DFT results

Compound	System	Theory	Remark	Result
hydroxylated rutile SnO2 (110) surface (4.7 terminal OH/nm², 4.7 bridging OH/nm²) after Br substitution of 4.7 OH/nm²	1.29 nm² cell	r²SCAN+rVV10	from a provisional projection; sensitive to the slab's thickness	mean ICOHP of the intact back bonds to O before the modification (surface Sn bonded to 1 Br of the added atoms) -4.54 eV; mean ICOHP of the intact back bonds to O after the modification (surface Sn bonded to 1 Br of the added atoms) -4.45 eV
SrO-terminated tetragonal SrTiO3(001), initially clean, with 7.4 HCl nm⁻² adsorbed	1.21 nm² cell	r²SCAN+rVV10	a rebuilt layer, which a real surface needn't reach; from a provisional projection	mean ICOHP of the intact back bonds to O before the modification (surface Ti bonded to 1 Cl of the added atoms) -4.44 eV; mean ICOHP of the intact back bonds to O after the modification (surface Ti bonded to 1 Cl of the added atoms) -5.07 eV
5.8 HF/nm² adsorbed on fluorinated α-Al2O3(0001) with an initial bridging-F coverage of 15.3 nm⁻²	1.37 nm² cell	r²SCAN+rVV10	a rebuilt layer, which a real surface needn't reach; from a provisional projection	mean ICOHP of the intact back bonds to O before the modification (surface Al bonded to 1 F of the added atoms) -4.61 eV; mean ICOHP of the intact back bonds to O after the modification (surface Al bonded to 1 F of the added atoms) -4.81 eV
HF/hydroxylated m-ZrO2(001), θ(HF) = 1.9 nm⁻², bridging OH before adsorption 7.5 nm⁻²	1.07 nm² cell	r²SCAN+rVV10	from a provisional projection	mean ICOHP of the intact back bonds to O before the modification (surface Zr bonded to 1 F of the added atoms) -4.60 eV; mean ICOHP of the intact back bonds to O after the modification (surface Zr bonded to 1 F of the added atoms) -3.93 eV